PBEsol run on Fe₂Ir₄GaAl (P4/mmm, no. 123), Ir-site Ru (Ru_Ir), substituted fraction x = 1/16 finished: a-axis length = 4.225 Å, lattice constant c = 5.978 Å, average of the 8 shortest interatomic distances from the doping site = 2.568 Å, ΔV/V (per-atom volumes) = -0.155 %
r²SCAN run on CuAuO₂ (I4₁22, no. 98) finished: a-axis length = 4.388 Å, lattice constant c = 10.62 Å
r²SCAN run on NaCl-type cadmium selenide finished: a-axis length = 5.691 Å
r²SCAN run on Ba₂F₅ (Ibam, no. 72) finished: a-axis length = 6.948 Å, lattice parameter b = 13.71 Å, lattice constant c = 4.946 Å
r²SCAN run on Ti₃Mo₁₃ (Amm2, no. 38), Mo-site Nb (Nb_Mo) (site 6 of 7), substituted fraction x = 1/26 finished: a-axis length = 6.305 Å, lattice parameter b = 8.911 Å, lattice constant c = 8.928 Å, average of the 8 shortest interatomic distances from the doping site = 2.749 Å, ΔV/V (per-atom volumes) = 0.450 %
r²SCAN run on Hf₂TiNbSi₈ (Pm, no. 6) finished: a-axis length = 7.192 Å, lattice parameter b = 3.616 Å, lattice constant c = 7.312 Å
r²SCAN run on LaCuIn (P31m), Pb substituting for In, 1 in 9 finished: a-axis length = 7.593 Å, lattice constant c = 4.267 Å, average of the 12 shortest interatomic distances from the doping site = 3.238 Å, ΔV/V (per-atom volumes) = 0.571 %
r²SCAN run on BaPdGa (P6₃/mmc, no. 194), Ba-site Sr (Sr_Ba), doped with 25% strontium finished: a-axis length = 4.379 Å, lattice constant c = 9.614 Å, average of the 12 shortest interatomic distances from the doping site = 3.361 Å, ΔV/V (per-atom volumes) = -2.542 %
r²SCAN run on Fe₄CoPt₃ (I4/mmm, no. 139) finished: a-axis length = 3.878 Å, lattice constant c = 14.23 Å, ρ = 13.46 g/cc, mean NN distance = 2.608 Å, separation of the closest pair of atoms = 2.586 Å
r²SCAN run on MoAl₄ (Cm, No. 8), Bi atom occupying an Al lattice site (site 1 of 7), 4.17% Bi finished: a-axis length = 5.292 Å, lattice parameter b = 17.80 Å, lattice constant c = 5.239 Å, average of the 13 shortest interatomic distances from the doping site = 2.998 Å, ΔV/V (per-atom volumes) = 2.212 %
r²SCAN run on Mg3PdZn (C2/m) finished: a-axis length = 13.48 Å, lattice parameter b = 4.591 Å, lattice constant c = 5.701 Å, ρ = 4.650 g/cc, mean NN distance = 2.679 Å, conventional unit cell angle β = 97.73 deg
r²SCAN+D3(BJ) run on Ta5CdS12 (P-62m), close pair finished: a-axis length = 5.857 Å, lattice constant c = 23.89 Å, d_min(Cd–Cd) = 3.382 Å
r²SCAN run on NbMoB₂ (Amm2, no. 38) finished: a-axis length = 3.124 Å, lattice parameter b = 3.225 Å, lattice constant c = 8.604 Å
r²SCAN run on Ti₂RhN (R-3m, no. 166), N-site C (C_N), substituted fraction x = 1/7 finished: a-axis length = 2.947 Å, lattice constant c = 19.71 Å, average of the 6 shortest interatomic distances from the doping site = 2.091 Å, ΔV/V (per-atom volumes) = 0.375 %
r²SCAN run on CuCd₂GaTe₄ (I-42m, no. 121), Cd-site Zn (Zn_Cd), substituted fraction x = 1/8 finished: a-axis length = 6.243 Å, lattice constant c = 12.61 Å, average of the 4 shortest interatomic distances from the doping site = 2.664 Å, ΔV/V (per-atom volumes) = -1.320 %
r²SCAN run on InGa2Al5As8 (Cm) finished: a-axis length = 26.54 Å, lattice parameter b = 4.051 Å, lattice constant c = 7.021 Å